Calculated properties

Fe2Co3Ni3 [No. 115] by LDA (remark: doubtful) → density of states within about 0.2 eV of the Fermi energy 0.857 states/eV per atom